compound	symmetry	functional	result
Ag₂SO₂	Fdd2, no. 43	GGA-PBEsol	density of states within about 0.4 eV of the Fermi energy 0.470 states/eV per atom
Sc-Ti-In compound Sc₂TiIn₃	P4/mmm, no. 123	N12	density of states within about 0.4 eV of the Fermi energy 0.945 states/eV per atom; maximum site-projected spin moment 0.000 Bohr magnetons